Simulation summary

When the reaction F* + H* → HF(g) (recombinative desorption) at facing atoms of two dimer rows (Si-F and Si-H) on 2×1-reconstructed Si(001) with all other surface sites terminated by H (lateral cell size 2.36 nm²) is calculated with HSE06-D3(BJ)//r2SCAN+rVV10 (remark: not checked against measurements), the reaction energy (to the separated products) is 3.20 eV, the reaction energy (to the adsorbed products, before desorption) is 3.19 eV and the desorption energy of the gaseous product is 0.01 eV.

When the reaction Si-CH3 + CH3OH → Si-OCH3 + CH4 of one molecule with one Si-CH3 bond in methylated silica glass (SiCOH) with three Si atoms per methyl group (simulation cell Si30C10O55H30) (lowest of all such bonds tested) is calculated with rev-vdW-DF2 on r2SCAN+rVV10 geometries (remark: the same calculation in r2SCAN+rVV10 missed its lab check on reaction energies; the glass is a bond-switching model), the reaction energy (from the free gas and the empty glass, with the by-product removed to the gas, negative if favourable) is -1.30 eV.

We ran r2SCAN+rVV10//rev-vdW-DF2 on *CH3C(CH2)NH2 → *CH3C(CH)NH2 + *H on the Co/Si-terminated CoSi2(110) facet (remark: not checked against measurements) and found that its reaction energy (each species adsorbed separately) is -0.08 eV.

We ran rev-vdW-DF2 on the reaction Ru(PhEt)(chd)* + O* → Ru(cyclo[CH2CHCHCHCHCH])(PhEt)* + OH* on Ru(10-11) (PhEt: ethylbenzene, chd: 1,3-cyclohexadiene) (remark: this method puts whole depositions too far uphill; an adsorbed state has a lower form, perhaps behind a barrier; an adsorbate's ring lies on the surface, and has nearly left its metal) and found that its reaction energy (each species adsorbed separately) is -2.86 eV.

When the reaction O-AlEt(OH)* + H2O → O-Al(OH)2* + C2H6 (co-reactant's ligand exchange; following O-H* + AlEt3 → O-AlEt2* + C2H6 and then O-AlEt2* + H2O → O-AlEt(OH)* + C2H6; the grafted Al is bonded to one O and one OH of the surface) on α-cristobalite SiO2(101) with 4.9 single silanols per nm² (1.63 nm² cell) is calculated with HSE06-D3(BJ)//r2SCAN+rVV10 with a ωB97M-V cluster correction (remark: not checked against measurements), the reaction energy (from the separated reactants to the separated products) is -1.53 eV, the reaction energy (from the separated reactants to the adsorbed products, before desorption) is -1.81 eV and the desorption energy of the gaseous product is 0.29 eV.

We ran r2SCAN+rVV10//rev-vdW-DF2 on the reaction SiBrCl3* → SiBrCl2* + Cl* on Si-terminated HfSi(210) (axes b < c < a) (remark: not checked against measurements) and found that its reaction energy (each species adsorbed separately) is -2.19 eV.

When N2H4* → 2 NH2* on CH2CHCH2-precovered Mo(321) (2.7 CH2CHCH2/nm²) (lateral cell area: 1.11 nm²) is calculated with optB88-vdW//rev-vdW-DF2 (remark: not checked against measurements; the layer rearranges into a higher form than its reference, and a lower one may exist), the reaction energy (each species adsorbed separately) is -3.30 eV.

We ran PBE0-D3(BJ) on r2SCAN+rVV10 geometries on the reaction La-O + NH3 → La-NH2 + H-O of one molecule with one La-O bond in a-La2O3 (at one 3.6 Å bond picked for a low transition state and for a low product, with the attacked La bonded to 6 O, and the leaving O to 4 La at angles of 75°, 89°, 133° and 148° to the bond) (remark: the same calculation in r2SCAN+rVV10 missed its lab check on reaction energies; a learned potential made the glass; other bonds change too; the search is unsure in glasses with a metal; the molecule falls apart with no barrier; the attacked bond doesn't fully break; counted from a lower form of the glass) and found that its reaction energy (from the free gas and the empty glass, negative if favourable) is -1.09 eV.